Calculations on the Va_Si defect in Rb₂Li₂SiO₄ (No. 2) with r2SCAN with HSE06 band edges (remark: further charges may be stable) yield a no-phonon line energy for hole trapping by the defect in charge state -2 of 3.05 eV, a relaxation energy for hole capture in charge state -2 of 1.08 eV, a mean phonon energy E_ph for capture of a hole by the -2 charge state of 45 meV, a classical hole capture barrier (q = -2) of 0.91 eV, a free-to-bound emission peak (radiative hole capture, initial q = -2) of 1.97 eV and a 300 K emission peak width (FWHM) for capture of a VBM hole by the -2 charge state of 0.62 eV. With r2SCAN with HSE06 band edges, we obtain for the Hf_Sn defect in HfSnSi₂O₇ (No. 5) (remark: further charges may be stable) a no-phonon line energy for hole trapping by the defect in charge state 0 of 3.04 eV, a relaxation energy for hole capture in charge state 0 of 1.02 eV, a mean phonon energy E_ph for capture of a hole by the 0 charge state of 53 meV, a classical hole capture barrier (q = 0) of 0.99 eV, a free-to-bound emission peak (radiative hole capture, initial q = 0) of 2.02 eV and a 300 K emission peak width (FWHM) for capture of a VBM hole by the 0 charge state of 0.62 eV. Calculations on the Va_O defect in β-TeO₃ with r2SCAN with HSE06 band edges yield a no-phonon line energy for hole trapping by the defect in charge state +1 of 1.96 eV, a relaxation energy for hole capture in charge state +1 of 0.98 eV, a mean phonon energy E_ph for capture of a hole by the +1 charge state of 54 meV, a S (Huang–Rhys, lower bound) for h⁺ capture at q = +1 of 18.1, a classical hole capture barrier (q = +1) of 0.25 eV and a free-to-bound emission peak (radiative hole capture, initial q = +1) of 0.99 eV. Calculations on the O_As defect in CuAl₃As₂Se₂ (No. 115) with r2SCAN with HSE06 band edges yield a no-phonon line energy for hole trapping by the defect in charge state 0 of 1.02 eV, a relaxation energy for hole capture in charge state 0 of 0.46 eV, a mean phonon energy E_ph for capture of a hole by the 0 charge state of 29 meV, a S (Huang–Rhys, lower bound) for h⁺ capture at q = 0 of 15.7, a classical hole capture barrier (q = 0) of 0.17 eV and a free-to-bound emission peak (radiative hole capture, initial q = 0) of 0.56 eV.